DFT results

Calculations on a neutral C interstitial (C_i) in AuAg5Te8 (I-4, tetragonal) (28-atom cell, μi = μi(pure element)) with DFT (LDA) (remark: doubtful: it includes the strain energy of another functional's geometry) yield a defect formation enthalpy ΔHf of 3.74 eV.